Computed values

SiHI₃_ads → SiHI₂_ads + I_ads on silicon-terminated TaSi₂(101̄2) | harmonic transition-state theory on r²SCAN+rVV10//rev-vdW-DF2 (remark: the same calculation in rev-vdW-DF2 missed its lab check on barriers) | log10 of the forward rate constant in s⁻¹ at 200 °C 10.1 | log10 of the forward rate constant in s⁻¹ at 300 °C 10.5 | log10 of the forward rate constant in s⁻¹ at 400 °C 10.8 | base-10 logarithm of the reactive sticking coefficient at 300 °C -1.4
elementary step CH₃CH₂CH₂CH₃* + * → CH₃CH₂CH₂CH₂* + H* on Mo(110) | harmonic transition-state theory on r²SCAN+rVV10//rev-vdW-DF2 (remark: the same calculation in rev-vdW-DF2 missed its lab check on barriers) | log10 of the forward rate constant in s⁻¹ at 200 °C 6.1 | log10 of the forward rate constant in s⁻¹ at 300 °C 7.2 | log10 of the forward rate constant in s⁻¹ at 400 °C 7.9 | log10 kb (s⁻¹ per site, unit coverages) at 300 °C -0.4 | base-10 logarithm of the reactive sticking coefficient at 300 °C -3.3
reaction Ru(PhEt)(chd)* → Ru(chd)* + PhEt* on Ru(0001), PhEt: ethylbenzene, chd: 1,3-cyclohexadiene | harmonic transition-state theory on r²SCAN+rVV10//rev-vdW-DF2 (remark: the same calculation in rev-vdW-DF2 missed its lab check on barriers; the path may rise further; only an estimate, as no saddle converged) | log10 of the forward rate constant in s⁻¹ at 200 °C -0.6 | log10 of the forward rate constant in s⁻¹ at 300 °C 1.9 | log10 of the forward rate constant in s⁻¹ at 400 °C 3.7 | log10 kb (s⁻¹ per site, unit coverages) at 300 °C -21.9 | base-10 logarithm of the reactive sticking coefficient at 300 °C 0.0
the reaction Ni(Me-amd)* + O* → Ni(CH3NC(CH3)NCH2)* + OH* on Ni(111), Me-amd: N,N'-dimethylacetamidinate | harmonic transition-state theory on r²SCAN+rVV10//rev-vdW-DF2 (remark: the same calculation in rev-vdW-DF2 missed its lab check on barriers) | log10 of the forward rate constant in s⁻¹ at 200 °C, per site at unit coverages 1.8 | log10 of the forward rate constant in s⁻¹ at 300 °C, per site at unit coverages 3.7 | log10 of the forward rate constant in s⁻¹ at 400 °C, per site at unit coverages 5.1 | log10 kb (s⁻¹ per site, unit coverages) at 300 °C 1.9
reaction between adsorbed H₂O and one oxygen adatom forming 2 surface-bound OH species on the (211) face of iridium | harmonic transition-state theory on rev-vdW-DF2 (remark: this method missed its lab check on barriers) | log10 of the forward rate constant in s⁻¹ at 200 °C, per site at unit coverages 9.3 | log10 of the forward rate constant in s⁻¹ at 300 °C, per site at unit coverages 9.7 | log10 of the forward rate constant in s⁻¹ at 400 °C, per site at unit coverages 10.0 | log10 kb (s⁻¹ per site, unit coverages) at 300 °C 7.1
reaction CoCp(CO)2* + H* → Co(CO)2* + CpH* on Co/Si-terminated CoSi2(110) | harmonic transition-state theory on RPBE//rev-vdW-DF2 (remark: the saddle is only one stage's, and another may be higher; DFT didn't follow the whole path) | log10 of the forward rate constant in s⁻¹ at 200 °C, per site at unit coverages 7.0 | log10 of the forward rate constant in s⁻¹ at 300 °C, per site at unit coverages 8.2 | log10 of the forward rate constant in s⁻¹ at 400 °C, per site at unit coverages 9.0 | log10 kb (s⁻¹ per site, unit coverages) at 300 °C 0.9
elementary step AlH₂* + * → AlH* + H* on Cu(111) | harmonic transition-state theory on optB88-vdW//rev-vdW-DF2 (remark: the same calculation in rev-vdW-DF2 missed its lab check on barriers) | log10 of the forward rate constant in s⁻¹ at 200 °C 12.5 | log10 of the forward rate constant in s⁻¹ at 300 °C 12.6 | log10 of the forward rate constant in s⁻¹ at 400 °C 12.7 | log10 kb (s⁻¹ per site, unit coverages) at 300 °C 11.5
the reaction CH2NH* → CH2N* + H* on Si-terminated HfSi(210) (axes b < c < a) | harmonic transition-state theory on rev-vdW-DF2 (remark: this method missed its lab check on barriers) | log10 of the forward rate constant in s⁻¹ at 200 °C 4.4 | log10 of the forward rate constant in s⁻¹ at 300 °C 6.0 | log10 of the forward rate constant in s⁻¹ at 400 °C 7.1 | log10 kb (s⁻¹ per site, unit coverages) at 300 °C 2.6 | base-10 logarithm of the reactive sticking coefficient at 300 °C 0.0
the reaction CH2OH* → CH2* + OH* on Si-terminated tetragonal MoSi2(112) | harmonic transition-state theory on RPBE//rev-vdW-DF2 | log10 of the forward rate constant in s⁻¹ at 200 °C 0.8 | log10 of the forward rate constant in s⁻¹ at 300 °C 2.8 | log10 of the forward rate constant in s⁻¹ at 400 °C 4.2 | log10 kb (s⁻¹ per site, unit coverages) at 300 °C -8.3
reaction Al(C2H5)(Cp)* → Al(Cp)* + C2H5* on Al/Ni-terminated NiAl(110) | harmonic transition-state theory on r²SCAN+rVV10//rev-vdW-DF2 (remark: the same calculation in rev-vdW-DF2 missed its lab check on barriers) | log10 of the forward rate constant in s⁻¹ at 200 °C 9.1 | log10 of the forward rate constant in s⁻¹ at 300 °C 9.6 | log10 of the forward rate constant in s⁻¹ at 400 °C 9.9 | log10 kb (s⁻¹ per site, unit coverages) at 300 °C 8.7
cyclo[C(CH₂CH₃)(SiI₂)CHCHCHCH]* → EtCp* + SiI₂* on Ni/Si-terminated NiSi(111) | harmonic transition-state theory on optB88-vdW//rev-vdW-DF2 (remark: the same calculation in rev-vdW-DF2 missed its lab check on barriers) | log10 of the forward rate constant in s⁻¹ at 200 °C 8.3 | log10 of the forward rate constant in s⁻¹ at 300 °C 9.2 | log10 of the forward rate constant in s⁻¹ at 400 °C 9.9
the reaction cyclo[CH2CH2CH2CH2CH2CH2]* → cyclo[CH2CH2CH2CH2CH2CH]* + H* on Ru/Si-terminated CsCl-type RuSi(110) | harmonic transition-state theory on rev-vdW-DF2 (remark: this method missed its lab check on barriers) | log10 of the forward rate constant in s⁻¹ at 200 °C 2.3 | log10 of the forward rate constant in s⁻¹ at 300 °C 4.0 | log10 of the forward rate constant in s⁻¹ at 400 °C 5.3 | log10 kb (s⁻¹ per site, unit coverages) at 300 °C 8.4 | base-10 logarithm of the reactive sticking coefficient at 300 °C -6.7